Calculated properties

Q: What does transition-state theory on r2SCAN+rVV10 give for trimethylgallium adsorbed on bare Mo(110) surface (A = 1.12 nm² per cell) (remark: a lower, reacted state exists)?
A: The Arrhenius parameter Ea of molecular desorption at 250 °C is 1.98 eV, the log10 of the frequency factor for molecular desorption in s⁻¹ at 250 °C is 19.2, the log10 of the first-order rate constant for molecular desorption in s⁻¹ at 150 °C is -4.3, the log10 of the first-order rate constant for molecular desorption in s⁻¹ at 250 °C is 0.2, the log10 of the first-order rate constant for molecular desorption in s⁻¹ at 350 °C is 3.2 and the log10 of the first-order rate constant for molecular desorption in s⁻¹ at 450 °C is 5.4.